DFT results

DD-PBE0 on HSE06 geometries predicts that C on Si's site next to Mg on Si's site in β-Si3N4 [P63/m] (charge -1, spin 1/2, about C1 symmetry, nucleus: Si with 4 N at 1.68 to 1.75 Å, 3.24 Å from the atom with the most spin) has an atomic spin population (Voronoi partitioning) of 0.004 electrons. r²SCAN on HSE06 geometries predicts that the N interstitial complexed with Ta on the Hf site in m-HfO2 (charge -3, spin 1/2, about C1 symmetry, nucleus: Ta with 6 O at 1.98 to 2.33 Å and 1 N at 2.10 Å, part of the defect and with the most spin) has an atomic spin population (Voronoi partitioning) of 0.624 electrons. r²SCAN on HSE06 geometries predicts that the Rh interstitial in 4H-SiC (4H polytype, charge 0, spin 1/2, about C1 symmetry, nucleus: C with 4 Si at 1.81 to 2.03 Å and 1 Rh at 2.18 Å, 3.34 Å from the atom with the most spin) has an atomic spin population (Voronoi partitioning) of 0.036 electrons. r²SCAN on HSE06 geometries predicts that Fe on the Si site in zinc blende Si0.5Ge0.5 (an ordered alloy, charge 0, spin 2, about C3v symmetry, nucleus: Si with 4 Ge at 2.40 to 2.42 Å, 3.88 Å from the atom with the most spin, mean of 3 alike) (remark: a mean over unlike nuclei or directions) has an atomic spin population (Voronoi partitioning) of 0.008 electrons. hybrid DFT (HSE06) gives Y on the Hf site complexed with Ti on the Hf site in ordered Hf0.5Zr0.5O2 [No. 7] (polar orthorhombic phase, Hf and Zr in alternate (001) planes, charge 0, spin 1/2, about C1 symmetry, nucleus: Ti with 7 O at 1.87 to 2.35 Å, part of the defect, 2.14 Å from the atom with the most spin) (remark: a lower, rearranged state exists) an atomic spin population (Voronoi partitioning) of -0.039 electrons, a spin-up minus spin-down s occupation in the atom's PAW sphere of -0.002 electrons, a l = 1 component of the spin population in the atom's PAW sphere of -0.003 electrons and a d contribution to the site's PAW-sphere spin magnetisation of -0.037 electrons. r²SCAN on HSE06 geometries predicts that F on O's site next to a vacancy of O in hexagonal La2O3 [P-3m1] (charge -3, spin 1, on the O site with 6 La at a mean 2.73 Å and the O site with 4 La at a mean 2.39 Å, about C1 symmetry, nucleus: La with 6 O at 2.41 to 3.16 Å, 3.75 Å from the atom with the most spin) (remark: the ground state is unsure) has an atomic spin population (Voronoi partitioning) of 0.241 electrons. hybrid DFT (HSE06) gives the Mn interstitial complexed with a substitutional Ga impurity in diamond cubic Si [No. 227] (charge +1, spin 5/2, about C3v symmetry, nucleus: Ga with 4 Si at 2.33 to 2.49 Å and 1 Mn at 2.47 Å, part of the defect, 2.47 Å from the atom with the most spin) an atomic spin population (Voronoi partitioning) of 0.052 electrons, a spin-up minus spin-down s occupation in the atom's PAW sphere of -0.005 electrons, a l = 1 component of the spin population in the atom's PAW sphere of 0.030 electrons and a d contribution to the site's PAW-sphere spin magnetisation of 0.010 electrons. hybrid DFT (HSE06) predicts that Ru on the Zr site in m-ZrO2 (charge -1, spin 1/2, about C1 symmetry, nucleus: Ru with 6 O at 1.99 to 2.23 Å, part of the defect and with the most spin) has an atomic spin population (Voronoi partitioning) of 0.867 electrons, a spin-up minus spin-down s occupation in the atom's PAW sphere of 0.004 electrons, a l = 1 component of the spin population in the atom's PAW sphere of 0.003 electrons and a d contribution to the site's PAW-sphere spin magnetisation of 0.822 electrons.